First-principles data

When tin at the zirconium position in baddeleyite (zirconia) (charge +1, spin 1/2, about C1 symmetry, nucleus: Zr with 7 O at 2.04 to 2.25 Å, 2.22 Å from the atom with the most spin) is calculated with PBEsol on HSE06 geometries, the ⁹¹Zr quadrupole coupling constant CQ is -11.2 MHz and the atomic spin population (Voronoi partitioning) is -0.010 electrons.
When Sb on Hf's site in HfZrO4 (space group Pc) (polar orthorhombic phase, Hf and Zr in alternate (001) planes, charge -2, spin 1/2, about C1 symmetry, nucleus: Zr with 7 O at 2.08 to 2.29 Å, 3.33 Å from the atom with the most spin) is calculated with r²SCAN on HSE06 geometries (remark: not checked against measurements; this charge is never the stable one; a lower, rearranged state exists), the ⁹¹Zr quadrupole coupling constant CQ is 23.8 MHz.